First-principles data

With LAK on r²SCAN geometries, we obtain for an In atom (bonded to 5 O; 3.89 Å from the defect) at an O vacancy holding two H (charge +2; as one H on metal and a hydroxyl; the missing O was bonded to 1 In, 1 Ga and 1 Zn; nearest metals In at 2.0 Å, Ga at 2.0 Å, Zn at 2.5 Å, Zn at 2.9 Å and Ga at 2.9 Å) in melt-quenched amorphous InGaZnO4 (quench rate 3 K/ps) (remark: such values missed their lab check, which had only other elements; a learned potential made the glass) a quadrupole coupling C_Q of ¹¹⁵In of 244 MHz.
Calculations on the removal of one surface atom as SiF4(g) on initially bare α-quartz SiO2(0001), closed by siloxane bridges, after adsorbing 7.0 HF per nm² (1.44 nm² cell) with RPBE//r²SCAN+rVV10 (remark: not checked against measurements; a rebuilt layer, which a real surface needn't reach; an upper bound) yield a removal energy (at the easiest site found, with any ligands taken from the surface) of 1.33 eV.